{"formula": "α-cristobalite SiO2(101) surface with a single-silanol density of 4.9 nm⁻²", "case": "reaction O-Hf(C5H5)(NMe2)2* + H2S → O-Hf(C5H5)(NMe2)(SH)* + HNMe2 (co-reactant's ligand exchange; following O-H* + HfCp(NMe2)3 → O-Hf(C5H5)(NMe2)2* + HNMe2; the grafted Hf is bonded to one O of the surface), surface supercell of 1.63 nm²", "xc": "HSE06-D3(BJ)//r2SCAN+rVV10", "remark": "r2SCAN+rVV10 missed its lab check on barriers; a lower path may exist", "activation barrier from the adsorbed state [eV]": 0.70, "apparent activation energy (TS relative to the separated reactants) [eV]": 0.20, "reverse activation barrier measured from the adsorbed final state [eV]": 0.89}
{"formula": "otherwise H-passivated Si(001)-2×1 surface with Ge as the topmost atomic layer", "case": "reaction GeH2* → Ge* + H2(g) (elimination from an adsorbed fragment; the group's H leaves with one of its own H atoms) bridging neighbouring atoms of two dimers in one row (Ge and Ge), surface supercell of 2.36 nm²", "xc": "HSE06-D3(BJ)//r2SCAN+rVV10", "remark": "not checked against measurements; a lower path may exist", "reaction barrier [eV]": 1.70, "reverse activation barrier measured from the adsorbed final state [eV]": 1.14}
{"formula": "strained Si(001)-2x1:H (+3.0% in-plane, negative for compression)", "case": "reaction SiCl2(g) + H* → SiHCl2* (insertion in a surface bond) at a surface Si atom, surface supercell of 2.51 nm²", "xc": "rev-vdW-DF2//r2SCAN+rVV10", "remark": "not checked against measurements", "activation barrier from the adsorbed state [eV]": 0.70, "apparent activation energy (TS relative to the separated reactants) [eV]": 0.07, "barrier for the reverse reaction [eV]": 1.83, "energetic span of the reaction path (largest rise from any state to a later one) [eV]": 0.70}
{"formula": "beta-Si3N4 (0001) surface, 6.0 NH2/nm² + 6.0 NH/nm²", "case": "reaction N-HfCl3* + NH3 + NH3 → N-HfCl2(NH2)* + NH3·HCl (co-reactant's ligand exchange; following N-H* + HfCl4 → N-HfCl3* + HCl; the grafted Hf is bonded to one N and three NH2 of the surface), surface supercell of 1.50 nm²", "xc": "HSE06-D3(BJ)//r2SCAN+rVV10", "remark": "r2SCAN+rVV10 missed its lab check on barriers", "activation barrier from the adsorbed state [eV]": 0.62, "apparent activation energy (TS relative to the separated reactants) [eV]": -0.33, "reverse activation energy from an intermediate [eV]": 0.47}
{"formula": "otherwise adsorbate-free β2(2×4) GaAs(001)", "case": "reaction AsH3(g) + CH3* → AsH2* + CH4(g) (exchange with a surface group; the molecule's H atom bonds to the surface group's C atom, and the rest of the molecule stays on the surface) at a surface Ga atom at the trench's edge, neighbouring As capped by H, 2.55 nm² simulation cell", "xc": "HSE06-D3(BJ)//r2SCAN+rVV10", "remark": "not checked against measurements", "activation barrier from the adsorbed state [eV]": 1.42, "apparent activation energy (TS relative to the separated reactants) [eV]": 0.58, "reverse activation barrier measured from the adsorbed final state [eV]": 1.25}
{"formula": "bare Ru(0001)", "case": "reaction SiMe2Cl2 → C2H5Cl2Si* + H* (by C-H scission; SiMe2Cl2 = dichlorodimethylsilane), 1.01 nm² cell", "xc": "rev-vdW-DF2//r2SCAN+rVV10", "remark": "r2SCAN+rVV10 missed its lab check on barriers", "E_a from the adsorbed state [eV]": 0.51, "apparent barrier (transition state vs. separated reactants) [eV]": -0.17}
{"formula": "clean W(110)", "case": "reaction SiH2(NEt2)2 → SiH(NEt2)2* + H* (SiH2(NEt2)2 = bis(diethylamino)silane), supercell area of 1.13 nm²", "xc": "r2SCAN+rVV10", "remark": "this method missed its lab check on barriers; crowded by its periodic images", "E_a from the adsorbed state [eV]": 0.11}
{"formula": "disordered RuO2 layer on Ru(0001), with 3.8 OH per nm² (a model of ruthenium's native oxide)", "case": "reaction MoOCl4 → MoOCl3* + Cl*, 1.57 nm² cell", "xc": "rev-vdW-DF2//r2SCAN+rVV10", "remark": "r2SCAN+rVV10 missed its lab check on barriers; a lower path may exist; a structure isn't fully relaxed; includes a rearrangement of the surface; its electronic state is in doubt; one patch of a glass that a learned potential made", "E_a from the adsorbed state [eV]": 0.90}
{"formula": "amorphous HfO2 with 6.7 OH/nm²", "case": "reaction OH* + CF3C2H4SH → C3H4F3S* + H2O, supercell area of 1.19 nm²", "xc": "r2SCAN+rVV10", "remark": "this method missed its lab check on barriers; one patch of a glass that a learned potential made", "E_a from the adsorbed state [eV]": 0.14, "apparent barrier (transition state vs. separated reactants) [eV]": -1.04}
{"formula": "Ge(100)-(2×1), with one H on each dimer atom", "case": "reaction Ge-H* + WF6 → Ge-WF5* + HF (ligand exchange on a hydrogen-ended surface), 1.28 nm² cell", "xc": "RPBE//r2SCAN+rVV10", "remark": "not checked against measurements", "activation barrier from the adsorbed state [eV]": 1.81, "apparent activation energy (TS relative to the separated reactants) [eV]": 2.01, "reverse activation barrier measured from the adsorbed final state [eV]": 0.58, "overall barrier height, largest energy difference between any state and a later, higher one, counting desorption [eV]": 2.01}
{"formula": "(110) face of rutile TiO2 without adsorbates", "case": "etch step CF3I(g) → CF3 (on 1 O and 1 Ti) + I (on 1 Ti) (CF3I breaking its C-I bond), cell area 1.15 nm²", "xc": "RPBE//r2SCAN+rVV10", "remark": "not checked against measurements; sensitive to the slab's thickness", "intrinsic activation energy (relative to the adsorbed reactant) [eV]": 2.18, "energy of the transition state relative to the isolated reactants [eV]": 2.36, "reverse activation barrier, E_a,rev [eV]": 2.93, "effective barrier, defined as the largest rise from any state to a later state [eV]": 2.36}
{"formula": "amorphous Al2O3 with 7.2 OH/nm²", "case": "reaction C6H4N3* + H* → benzotriazole at a full inhibitor layer of benzotriazole (bound by benzotriazole + OH* → C6H4N3* + H2O; 3.6 per nm²), supercell area of 1.11 nm²", "xc": "optB88-vdW//r2SCAN+rVV10", "remark": "r2SCAN+rVV10 missed its lab check on layers' densities and losses; one patch of a glass that a learned potential made; other bonds change too; the slab has a lower form", "activation energy barrier [eV]": 0.10, "highest energy barrier from a minimum lying on the path itself [eV]": 0.12, "reaction energy with products adsorbed [eV]": -0.18, "E_rxn, separated final state [eV]": 1.57, "E_des of the gaseous product [eV]": 1.75}
{"formula": "4H-SiC(0001) with bilayer-height steps and H termination away from the reaction site", "case": "reaction CH3* → CH2* + H* (decomposition of an adsorbed fragment; the group's H moves to a surface C atom that is two bonds from its site) at two neighbouring atoms of a step's edge (C-CH3 and bare C), surface supercell of 2.62 nm²", "xc": "r2SCAN+rVV10", "remark": "this method missed its lab check on barriers", "reaction barrier [eV]": 1.32, "barrier for the reverse reaction [eV]": 1.60}
{"formula": "clean AlN(10-10) surface", "case": "reaction SiH4(g) → SiH3* + H* (dissociative adsorption; SiH3 goes to the N atom and H to the Al atom) at two bonded surface atoms (bare Al and bare N), surface supercell of 1.23 nm²", "xc": "ωB97M-V//r2SCAN+rVV10", "remark": "r2SCAN+rVV10 missed its lab check on barriers", "activation barrier from the adsorbed state [eV]": 0.05, "apparent activation energy (TS relative to the separated reactants) [eV]": -0.50, "barrier for the reverse reaction [eV]": 2.12}
{"formula": "OH-covered wurtzite ZnO(0001) with 5.6 bridging OH groups per nm²", "case": "reaction O-H* + Ga(NMe2)3 → O-Ga(NMe2)2* + HNMe2 (first ligand exchange), surface supercell of 1.08 nm²", "xc": "rev-vdW-DF2//r2SCAN+rVV10", "remark": "r2SCAN+rVV10 missed its lab check on barriers; a higher saddle may lie on the way; the polar slab has an unscreened field", "activation barrier from the adsorbed state [eV]": 0.60, "apparent activation energy (TS relative to the separated reactants) [eV]": -1.65, "reverse activation barrier measured from the adsorbed final state [eV]": 1.10, "overall barrier height, largest energy difference between any state and a later, higher one, counting desorption [eV]": 0.80}
{"formula": "clean Cu(100)", "case": "reaction aniline → NHPh* + H* (by N-H scission), supercell area of 1.01 nm²", "xc": "RPBE//r2SCAN+rVV10", "remark": "r2SCAN+rVV10 missed its lab check on barriers", "E_a from the adsorbed state [eV]": 1.17, "apparent barrier (transition state vs. separated reactants) [eV]": 1.94}
{"formula": "otherwise H-covered Si0.25Ge0.75(001)-2×1", "case": "reaction Ge2H6(g) → GeH3* + GeH3* (dissociative adsorption) at the two atoms of one dimer (bare Si and bare Si), 2.51 nm² cell", "xc": "HSE06-D3(BJ)//r2SCAN+rVV10 with a ωB97M-V cluster correction", "remark": "r2SCAN+rVV10 missed its lab check on barriers; a lower path may exist; one random arrangement of the alloy", "activation barrier from the adsorbed state [eV]": 0.87, "apparent activation energy (TS relative to the separated reactants) [eV]": 0.22, "energetic span of the reaction path (largest rise from any state to a later one) [eV]": 0.87}
{"formula": "native oxide of tungsten, modeled as amorphous WO3 with 4.1 OH per nm²", "case": "reaction Hf(OiPr)4 → Hf(OiPr)3* + OiPr* (Hf(OiPr)4 = tetraisopropoxohafnium), supercell area of 1.46 nm²", "xc": "ωB97M-V//r2SCAN+rVV10", "remark": "r2SCAN+rVV10 missed its lab check on barriers; one patch of a glass that a learned potential made", "E_a from the adsorbed state [eV]": 1.06, "apparent barrier (transition state vs. separated reactants) [eV]": -1.38}
{"formula": "otherwise hydrogen-terminated Si(001) 2x1 surface", "case": "reaction SiHCl3(g) → SiHCl2* + Cl* (dissociative adsorption; SiHCl2 goes to the Si atom and Cl to the Ga atom) at the two atoms of one dimer (bare Si and bare Ga), surface supercell of 2.36 nm²", "xc": "HSE06-D3(BJ)//r2SCAN+rVV10 with a ωB97M-V cluster correction", "remark": "r2SCAN+rVV10 missed its lab check on barriers", "activation barrier from the adsorbed state [eV]": 0.64, "apparent activation energy (TS relative to the separated reactants) [eV]": 0.12, "energetic span of the reaction path (largest rise from any state to a later one) [eV]": 0.64}